{"compound": "rock salt Al0.67Sc0.33N with C on 2.08% of the anion sites and O on 2.08% of the anion sites", "system": "stress-free, Al₃₂Sc₁₆CN₄₆O SQS supercell, one configuration", "method": "LDA", "remark": "not checked against measurements", "a-axis lattice constant [Å]": 4.180}
{"compound": "vacancy-compensated Eu-doped Pca2₁ HfO₂, Eu on 18.8% of cation sites and vacancies on 4.69% of O sites", "system": "stress-free, Hf₂₆Eu₆O₆₁ SQS supercell, one configuration", "method": "LDA", "remark": "not checked against measurements; the polar phase is strongly distorted; a more distorted form of the stress-free polar phase is lower", "a-axis lattice constant [Å]": 5.176, "cell parameter b [Å]": 5.083, "c lattice parameter [Å]": 5.105}
{"compound": "polar orthorhombic (Pca21) HfO2 with La on 6.25% of the cation sites and V on 6.25% of the cation sites", "system": "stress-free, one quasi-random Hf28La2V2O64 cell", "method": "r2SCAN", "remark": "not checked against measurements", "a-axis lattice constant [Å]": 5.314, "cell parameter b [Å]": 5.058, "c lattice parameter [Å]": 5.099}
{"compound": "planar-constrained hexagonal h-Al₀.₇₅Sc₀.₂₅N with 4.17% of the cations replaced by Mg and 4.17% by Zr", "system": "stress-free, Al₃₂Sc₁₂Zr₂Mg₂N₄₈ SQS supercell, one configuration", "method": "PBEsol", "remark": "not checked against measurements", "a-axis lattice constant [Å]": 3.432, "c lattice parameter [Å]": 4.279}
{"compound": "perovskite BaTiO3 with 1 Bi for Ba and 1 K for Ba in 8 formula units", "system": "lowest arrangement found, stress-free, space group Cm, pseudocubic axes a ≤ b ≤ c", "method": "r2SCAN+rVV10", "remark": "not checked against measurements; functionals give different space groups", "a-axis lattice constant [Å]": 3.941, "unit-cell edge length b [Å]": 3.941, "unit cell parameter c [Å]": 4.116, "unit-cell volume per formula unit (V/Z) [Å³]": 63.93, "average inter-octahedral bond angle at the shared anions [deg]": 170.1}
{"compound": "rutile TiO₂ with 2 Ti replaced by Y and 1 oxygen vacancy in a supercell of 8 formula units", "system": "(101) film strained to lattice-match MoO₂, minimum-energy configuration among those sampled, P1 space group, ideal rutile coordinate system", "method": "r2SCAN+rVV10", "remark": "not checked against measurements; the film keeps a shear from its dopants' order", "a-axis lattice constant [Å]": 4.668, "unit-cell edge length b [Å]": 4.857, "unit cell parameter c [Å]": 3.133}
{"compound": "polar o-HfO₂ co-doped on the cation sublattice with Sc (3.12%) and P (3.12%)", "system": "stress-free, Hf₃₀ScPO₆₄ SQS supercell, one configuration", "method": "r2SCAN", "remark": "not checked against measurements", "a-axis lattice constant [Å]": 5.256, "cell parameter b [Å]": 5.030, "c lattice parameter [Å]": 5.067}
{"compound": "polar orthorhombic (Pca21) HfO2 with Ho on 18.8% of the cation sites and compensating vacancies on 4.69% of the O sites", "system": "stress-free, one quasi-random Hf26Ho6O61 cell", "method": "r2SCAN", "remark": "not checked against measurements; the polar phase is strongly distorted", "a-axis lattice constant [Å]": 5.225, "cell parameter b [Å]": 5.108, "c lattice parameter [Å]": 5.133}
{"compound": "zb-GaN:Li,Ta with Li on 12.5% and Ta on 12.5% of cation sites", "system": "stress-free, Ga₃₆Li₆Ta₆N₄₈ SQS supercell, one configuration", "method": "r2SCAN+rVV10", "remark": "not checked against measurements", "a-axis lattice constant [Å]": 4.539}
{"compound": "wurtzite ZnO with Cd on 8.33% of the cation sites", "system": "(0001) film at -3% biaxial strain, one quasi-random Zn44Cd4O48 cell", "method": "r2SCAN", "remark": "not checked against measurements", "a-axis lattice constant [Å]": 3.169, "c lattice parameter [Å]": 5.411}
{"compound": "rutile-phase TiO₂ containing 1 Ga and 1 Sb in place of Ti atoms per 16 formula units", "system": "most stable configuration found, relaxed to zero stress, Fmm2, undistorted rutile cell axes a ≤ b", "method": "LDA", "remark": "not checked against measurements", "a-axis lattice constant [Å]": 4.559, "unit-cell edge length b [Å]": 4.559, "unit cell parameter c [Å]": 2.932, "unit-cell volume per formula unit (V/Z) [Å³]": 30.47, "max(abs(α − 90°), abs(β − 90°), abs(γ − 90°)) [deg]": 0.1}
{"compound": "layered hexagonal (held flat) Al0.67Sc0.33N with Zn on 8.33% of the cation sites and Ti on 8.33% of the cation sites", "system": "stress-free, one quasi-random Al24Sc16Ti4Zn4N48 cell", "method": "r2SCAN+rVV10", "remark": "not checked against measurements", "a-axis lattice constant [Å]": 3.454, "c lattice parameter [Å]": 4.330}
{"compound": "planar-constrained hexagonal h-ZnO with 16.7% of the cations replaced by Li and 16.7% by Al", "system": "stress-free, Zn₃₂Li₈Al₈O₄₈ SQS supercell, one configuration", "method": "r2SCAN", "remark": "not checked against measurements", "a-axis lattice constant [Å]": 3.403, "c lattice parameter [Å]": 4.289}
{"compound": "layered hexagonal (held flat) Al0.67Sc0.33N with Ca on 2.08% of the cation sites and Si on 2.08% of the cation sites", "system": "stress-free, one quasi-random Al30Sc16SiCaN48 cell", "method": "LDA", "remark": "not checked against measurements", "a-axis lattice constant [Å]": 3.422, "c lattice parameter [Å]": 4.229}
{"compound": "planar-constrained hexagonal h-AlN with 16.7% of the cations replaced by Mg and 16.7% by Ti", "system": "wz (0001) in-plane lattice, ε∥ = +1%, 1 SQS, Al₃₂Mg₈Ti₈N₄₈", "method": "PBEsol", "remark": "not checked against measurements", "a-axis lattice constant [Å]": 3.225, "c lattice parameter [Å]": 4.355}
{"compound": "rocksalt-structured GaN with 4.17% of its cation sites taken by Mg and 2.08% by Ta", "system": "stress-free, Ga₄₅Mg₂TaN₄₈ SQS supercell, one configuration", "method": "r2SCAN", "remark": "not checked against measurements", "a-axis lattice constant [Å]": 4.230}
{"compound": "rock-salt ZnO with 12.5% Al substitution and 6.25% compensating cation vacancies (both per cation site)", "system": "stress-free, Zn₃₉Al₆O₄₈ SQS supercell, one configuration", "method": "r2SCAN+rVV10", "a-axis lattice constant [Å]": 4.216}
{"compound": "planar-constrained hexagonal h-GaN with 8.33% of the cations replaced by Mg and 8.33% by Hf", "system": "wz (0001) in-plane lattice, ε∥ = -2%, 1 SQS, Ga₄₀Mg₄Hf₄N₄₈", "method": "LDA", "remark": "not checked against measurements", "a-axis lattice constant [Å]": 3.139, "c lattice parameter [Å]": 5.161}
{"compound": "layered hexagonal (held flat) AlN with Be on 16.7% of the cation sites and Zr on 16.7% of the cation sites", "system": "stress-free, one quasi-random Al32Be8Zr8N48 cell", "method": "r2SCAN", "remark": "not checked against measurements", "a-axis lattice constant [Å]": 3.313, "c lattice parameter [Å]": 4.361}
{"compound": "rutile cell of 16 TiO₂ formula units with substitution of 1 In for Ti and 1 F for O", "system": "most stable configuration found, cell and ions fully relaxed, Cm symmetry, ideal rutile axes (a ≤ b)", "method": "PBEsol", "remark": "not checked against measurements", "a-axis lattice constant [Å]": 4.619, "unit-cell edge length b [Å]": 4.619, "unit cell parameter c [Å]": 2.962, "unit-cell volume per formula unit (V/Z) [Å³]": 31.60, "max(abs(α − 90°), abs(β − 90°), abs(γ − 90°)) [deg]": 0.5}
{"compound": "rock salt AlN with P on 4.17% of the anion sites", "system": "relaxed lattice, Al₄₈P₂N₄₆ simulation cell", "method": "PBEsol", "remark": "not checked against measurements", "a-axis lattice constant [Å]": 4.098}
{"compound": "rocksalt-structured GaN with 12.5% of its cation sites taken by Li and 25% by Si", "system": "stress-free, Ga₃₀Si₁₂Li₆N₄₈ SQS supercell, one configuration", "method": "PBEsol", "remark": "not checked against measurements", "a-axis lattice constant [Å]": 4.162}
{"compound": "layered hexagonal (held flat) AlN with Ca on 8.33% of the cation sites and Zr on 8.33% of the cation sites", "system": "clamped to the wurtzite phase's (0001) plane at +1% biaxial strain, one quasi-random Al40Ca4Zr4N48 cell", "method": "PBEsol", "remark": "not checked against measurements", "a-axis lattice constant [Å]": 3.246, "c lattice parameter [Å]": 4.487}
{"compound": "planar-constrained hexagonal h-AlN with 4.17% of the cations replaced by B and 4.17% by Y", "system": "stress-free, Al₄₄B₂Y₂N₄₈ SQS supercell, one configuration", "method": "LDA", "remark": "not checked against measurements", "a-axis lattice constant [Å]": 3.269, "c lattice parameter [Å]": 4.201}
{"compound": "Sr₅Zr₄O₁₃ in the Ruddlesden-Popper structure", "system": "Cmc2_1, fully optimized at zero pressure, axes referred to the Ruddlesden-Popper aristotype, a ≤ b", "method": "r2SCAN+rVV10", "a-axis lattice constant [Å]": 4.106, "unit-cell edge length b [Å]": 4.106, "unit cell parameter c [Å]": 37.259, "unit-cell volume per formula unit (V/Z) [Å³]": 314.05}
{"compound": "wurtzite ZnS containing 33.3 at.% cadmium relative to total cations", "system": "stress-free, Zn₃₂Cd₁₆S₄₈ SQS supercell, one configuration", "method": "r2SCAN+rVV10", "remark": "not checked against measurements", "a-axis lattice constant [Å]": 3.905, "c lattice parameter [Å]": 6.392}
{"compound": "planar-constrained hexagonal h-GaN with 16.7% of the cations replaced by Mg and 16.7% by Ti", "system": "wz (0001) in-plane lattice, ε∥ = -2%, 1 SQS, Ga₃₂Mg₈Ti₈N₄₈", "method": "LDA", "remark": "not checked against measurements", "a-axis lattice constant [Å]": 3.139, "c lattice parameter [Å]": 5.002}
{"compound": "planar-constrained hexagonal h-GaN with 16.7% of the cations replaced by Ca and 8.33% by Nb", "system": "stress-free, Ga₃₆Ca₈Nb₄N₄₈ SQS supercell, one configuration", "method": "PBEsol", "remark": "not checked against measurements", "a-axis lattice constant [Å]": 3.465, "c lattice parameter [Å]": 4.628}
{"compound": "Al₀.₇₅Sc₀.₂₅N in the zinc blende structure with P on 4.17% of anion sites", "system": "stress-free, Al₃₆Sc₁₂P₂N₄₆ SQS supercell, one configuration", "method": "LDA", "remark": "not checked against measurements", "a-axis lattice constant [Å]": 4.499}
{"compound": "Ca-doped layered hexagonal ZnO (8.33% of cation sites, layers held flat)", "system": "wz (0001) in-plane lattice, ε∥ = -2%, 1 SQS, Zn₄₄Ca₄O₄₈", "method": "LDA", "remark": "not checked against measurements", "a-axis lattice constant [Å]": 3.166, "c lattice parameter [Å]": 5.328}
{"compound": "zinc blende Al0.75Sc0.25N with Zn on 4.17% of the cation sites and Hf on 4.17% of the cation sites", "system": "stress-free, one quasi-random Al32Sc12Hf2Zn2N48 cell", "method": "r2SCAN+rVV10", "remark": "not checked against measurements", "a-axis lattice constant [Å]": 4.521}
{"compound": "wz-GaN:Be,Ge with 12.5% Be and 12.5% Ge as percentages of all cation sites", "system": "stress-free, Ga₃₆Be₆Ge₆N₄₈ SQS supercell, one configuration", "method": "HSE06", "remark": "not checked against measurements", "a-axis lattice constant [Å]": 3.135, "c lattice parameter [Å]": 5.097}